Calculated properties

Task: estimate the rev-vdW-DF2//r2SCAN+rVV10 result for the reaction HfCp2Cl2 → Hf(C5H5)2Cl* + Cl* (HfCp2Cl2 = dichlorobis(cyclopentadienyl)hafnium) at a full inhibitor layer of acetic acid (bound by AcOH → C2H3O2* + ½ H2; 7.4 per nm²) on bare W(110) (1.48 nm² cell) (remark: not checked against measurements; from a constrained structure, not a true saddle).
Answer: ΔETS (vs. separated reactants) 6.01 eV and reaction barrier from the adsorbed state 6.47 eV

Task: estimate the r2SCAN+rVV10 result for the reaction HfCl4 → HfCl3* + Cl* at a full inhibitor layer of trimethoxy(propyl)silane (bound by Si(nPr)(OMe)3 → SiC5H13O2* + CH3O*; 1.7 per nm²) on clean (100)-oriented TiN surface (1.78 nm² periodic slab model) (remark: not checked against measurements; from a constrained structure, not a true saddle).
Answer: ΔETS (vs. separated reactants) -1.79 eV and ETS(inhibited) − ETS(uninhibited), each at its best site 0.26 eV

Task: estimate the optB88-vdW//r2SCAN+rVV10 result for the reaction N-H* + MoCl5 → N-MoCl4* + HCl at a full inhibitor layer of dichlorodimethylsilane (bound by SiMe2Cl2 + H* → SiC2H6Cl* + HCl; 2.6 per nm²) on a-Si₃N₄ slab terminated by NH₂ (4.3 nm⁻²) and NH (4.3 nm⁻²) (1.16 nm² periodic slab model) (remark: not checked against measurements; from a constrained structure, not a true saddle; its edge-sharing tetrahedra may be unusually reactive; one patch of a glass that a learned potential made; the slab has a lower form).
Answer: ΔETS (vs. separated reactants) 0.27 eV and ETS(inhibited) − ETS(uninhibited), each at its best site 1.29 eV

Task: estimate the rev-vdW-DF2//r2SCAN+rVV10 result for the reaction [C4H10O3P]H* + HfCp(NMe2)3 → [C4H10O3P]Hf(C5H5)(NMe2)2* + HNMe2 (HfCp(NMe2)3 = (cyclopentadienyl)tris(dimethylamido)hafnium) at a full inhibitor layer of butylphosphonic acid (bound by BuPO3H2 + OH* → PC4H10O3* + H2O; 3.3 per nm²) on amorphous HfO₂ with 6.7×10¹⁴ OH/cm² (1.19 nm² periodic slab model) (remark: not checked against measurements; one patch of a glass that a learned potential made; the top may be a constrained point on the way into the layer).
Answer: ΔETS (vs. separated reactants) -0.44 eV

Q: What does rev-vdW-DF2//r2SCAN+rVV10 give for the reaction [CH3O3S]* + MoCl5 → Cl* + [CH3O3S]MoCl4 at a full inhibitor layer of methanesulfonic acid (bound by MeSO3H + OH* → CH3SO3* + H2O; 3.6 per nm²), less one molecule per cell, on amorphous Al₂O₃ with 7.2×10¹⁴ OH/cm² (1.11 nm² periodic slab model) (remark: not checked against measurements; from a constrained structure, not a true saddle; one patch of a glass that a learned potential made; the slab has a lower form)?
A: The ΔETS (vs. separated reactants) is -0.02 eV and the reaction barrier from the adsorbed state is 0.89 eV.

Q: What does rev-vdW-DF2//r2SCAN+rVV10 give for the reaction HfCl4 → HfCl3* + Cl* at a full inhibitor layer of butylphosphonic acid (bound by BuPO3H2 → PC4H10O3* + ½ H2; 5.7 per nm²) on pristine Ru(0001) (1.57 nm² periodic slab model) (remark: not checked against measurements; a higher saddle may lie on the way; an inhibitor lifts off the surface, over an unknown barrier; from a constrained structure, not a true saddle; includes a rearrangement of the surface; the inhibitors move aside, over an unknown barrier; the reference layer relaxed to a lower form)?
A: The ΔETS (vs. separated reactants) is 1.70 eV, the reaction barrier from the adsorbed state is 2.08 eV and the ETS(inhibited) − ETS(uninhibited), each at its best site is 4.03 eV.

Q: What does PBE0-D3(BJ) on r2SCAN+rVV10 geometries give for the reaction Si-CH3 + H2 → Si-H + CH4 of one molecule with one Si-CH3 bond in porous organosilicate glass (SiCOH) with a CH3:Si ratio of 2:3 (Si₂₇C₁₈O₄₅H₅₄ model) (one representative site, d(Si–C) = 1.84 Å, attacked Si bound to 3 O + 1 C, leaving C to 3 H + 1 Si, ∠Si–C–X = 111°, 111°, 112°) (remark: barely checked against measurements; the glass is a bond-switching model; other bonds change too; probably about 0.2 eV too low, to judge by coupled cluster on molecules)?
A: The reaction barrier measured from the free molecule and the empty glass is 2.96 eV and the activation energy relative to the molecule's lowest-energy state next to the bond is 3.02 eV.

Task: estimate the r2SCAN+rVV10 result for the reaction [C2H3O2]* + Hf(NO3)4 → NO3* + [C2H3O2]Hf(NO3)3 at a full inhibitor layer of acetic acid (bound by AcOH + OH* → C2H3O2* + H2O; 3.4 per nm²) on amorphous SiO2 with 4.1 OH per nm² (1.45 nm² cell) (remark: not checked against measurements; an unconfirmed saddle; one patch of a glass that a learned potential made; the slab has a lower form).
Answer: ΔETS (vs. separated reactants) 0.32 eV and reaction barrier from the adsorbed state 1.85 eV